r²SCAN gives a Ga atom (neighbours O at 1.84, 1.85, 1.85 and 1.89 Å; nearest metal Ga at 3.06 Å; 4.18 Å from the defect) at an O vacancy (charge +1; the missing O was bonded to 1 In, 1 Ga and 2 Zn; nearest metals Ga at 1.8 Å, Zn at 2.1 Å, In at 2.3 Å, Zn at 2.7 Å and Ga at 3.5 Å) in amorphous InGaZnO4 cooled from the melt at 270 K/ps (remark: a learned potential made the glass; it may ionize in a larger cell; this form is never the stable one in HSE06) a s contribution to the local spin moment in the PAW sphere of 0.004 electrons, a spin-up minus spin-down p occupancy of the atom's PAW sphere of 0.005 electrons and a d-orbital spin population in the atom's PAW sphere of 0.001 electrons.